First-principles data

crystal; space group; theory; remark; result; measured
Al2SnO(BO3)2; R32, No. 155; hybrid DFT (HSE06); -; "electronic permittivity 2.79; refractive index 1.67; birefringence 0.126; reflectance below the gap 0.063; electronic polarisability 14.9 Å³ per formula unit"; -
LuNiO3; P21/c, No. 14; r2SCAN+U and PBEsol+U; -; "electronic permittivity 19.1; ionic permittivity 9.73; refractive index 4.37; birefringence 0.425; reflectance below the gap 0.393; electronic polarisability 10.5 Å³ per formula unit"; -
Sr4RuO6; R-3c, No. 167; r2SCAN and HSE06; -; "electronic permittivity 4.12; ionic permittivity 11.4; refractive index 2.03; birefringence 0.058; reflectance below the gap 0.116; electronic polarisability 19.8 Å³ per formula unit"; -
LaSnF7; P21, No. 4; hybrid DFT (HSE06); -; "electronic permittivity 2.09; refractive index 1.44; birefringence 0.009; reflectance below the gap 0.033; electronic polarisability 9.60 Å³ per formula unit"; -
Ca2Ag3AsO6; C2/m, No. 12; DFT (r2SCAN); -; "electronic permittivity 4.87; ionic permittivity 3.77; refractive index 2.21; birefringence 0.014; reflectance below the gap 0.142; electronic polarisability 23.3 Å³ per formula unit"; -
YTiSi2O7; C2, No. 5; r2SCAN+U and HSE06; -; "electronic permittivity 3.21; ionic permittivity 6.52; refractive index 1.79; birefringence 0.053; reflectance below the gap 0.080; electronic polarisability 13.2 Å³ per formula unit"; -
Ag2NiF4; Pbam, No. 55; r2SCAN+U and HSE06; -; "electronic permittivity 3.00; ionic permittivity 5.39; refractive index 1.73; birefringence 0.015; reflectance below the gap 0.072; electronic polarisability 8.62 Å³ per formula unit"; -
La2MgNiO6; C2/m; r2SCAN+U; -; "electronic permittivity 6.00; ionic permittivity 16.8; refractive index 2.45; birefringence 0.031; reflectance below the gap 0.177; electronic polarisability 17.0 Å³ per formula unit"; -
zinc-blende ZnS; -; hybrid DFT (HSE06); -; "electronic permittivity 5.14; refractive index 2.27; birefringence 0.000; reflectance below the gap 0.150; electronic polarisability 5.42 Å³ per formula unit"; "electronic permittivity = 5.2 (sphalerite), refractive index = 2.26 (zincblende, at 3000 nm); ZnS (wurtzite, P63mc): size of the birefringence = 0.004 (single crystal, at 1400 nm)"
MgSnAsP; I212121, No. 24; r2SCAN and r2SCAN+rVV10; -; "electronic permittivity 8.83; ionic permittivity 2.44; refractive index 2.97; birefringence 0.108; reflectance below the gap 0.246; electronic polarisability 18.0 Å³ per formula unit"; -
BaSrZrO4; I4mm, No. 107; hybrid DFT (HSE06); -; "electronic permittivity 3.82; refractive index 1.96; birefringence 0.028; reflectance below the gap 0.104; electronic polarisability 13.1 Å³ per formula unit"; -
BeSiSb2; I-42d, No. 122; r2SCAN and r2SCAN+rVV10; -; "electronic permittivity 12.1; ionic permittivity 0.31; refractive index 3.48; birefringence 0.015; reflectance below the gap 0.307; electronic polarisability 18.3 Å³ per formula unit"; -
SnB5O7F3; Cmc21, No. 36; DFT (r2SCAN); -; "electronic permittivity 2.75; refractive index 1.66; birefringence 0.141; reflectance below the gap 0.061; electronic polarisability 15.4 Å³ per formula unit; highest polar longitudinal frequency 1484 cm-1"; -
AgInSiSe4; I-4, No. 82; hybrid DFT (HSE06); -; "electronic permittivity 6.72; refractive index 2.59; birefringence 0.014; reflectance below the gap 0.196; electronic polarisability 27.8 Å³ per formula unit"; -
anorthite (CaAl2Si2O8); P-1; DFT (r2SCAN); -; "electronic permittivity 2.53; ionic permittivity 4.71; refractive index 1.59; birefringence 0.017; reflectance below the gap 0.052; electronic polarisability 13.5 Å³ per formula unit"; refractive index = 1.585 (anorthite, average), size of the birefringence = 0.013 (anorthite, at 589 nm, approximate value)
La3AsS6; Cmc21, No. 36; hybrid DFT (HSE06); -; "electronic permittivity 5.74; refractive index 2.40; birefringence 0.023; reflectance below the gap 0.169; electronic polarisability 39.5 Å³ per formula unit"; -
SrAl2Te4; P4/nbm, No. 125; r2SCAN and r2SCAN+rVV10; -; "electronic permittivity 6.54; ionic permittivity 3.61; refractive index 2.56; birefringence 0.265; reflectance below the gap 0.192; electronic polarisability 35.7 Å³ per formula unit"; -
Sn(SCN)2; P-1, No. 2; hybrid DFT (HSE06); -; "electronic permittivity 4.42; refractive index 2.10; birefringence 0.553; reflectance below the gap 0.126; electronic polarisability 17.3 Å³ per formula unit"; -
Zn4Te3Se; P-43m, No. 215; r2SCAN and r2SCAN+rVV10; -; "electronic permittivity 7.52; ionic permittivity 2.69; refractive index 2.74; birefringence 0.000; reflectance below the gap 0.217; electronic polarisability 34.9 Å³ per formula unit"; -
CaAl2Sb2O7; R32; hybrid DFT (HSE06); -; "electronic permittivity 3.31; refractive index 1.82; birefringence 0.144; reflectance below the gap 0.084; electronic polarisability 18.9 Å³ per formula unit"; -
CoIrF6; R-3, No. 148; hybrid DFT (HSE06); -; "electronic permittivity 2.88; refractive index 1.70; birefringence 0.030; reflectance below the gap 0.067; electronic polarisability 9.16 Å³ per formula unit"; -
Ba4P2Se; I41/amd, No. 141; r2SCAN and r2SCAN+rVV10; has imaginary modes; "electronic permittivity 6.25; refractive index 2.50; birefringence 0.123; reflectance below the gap 0.184; electronic polarisability 41.1 Å³ per formula unit; highest polar longitudinal frequency 277 cm-1"; -
AgP3S6; P2/c, No. 13; r2SCAN and r2SCAN+rVV10; has imaginary modes; "electronic permittivity 6.94; refractive index 2.63; birefringence 0.846; reflectance below the gap 0.202; electronic polarisability 34.3 Å³ per formula unit; highest polar longitudinal frequency 658 cm-1"; -
YVO3; Imma, No. 74; hybrid DFT (HSE06); -; "electronic permittivity 4.77; refractive index 2.18; birefringence 0.143; reflectance below the gap 0.138; electronic polarisability 7.55 Å³ per formula unit"; -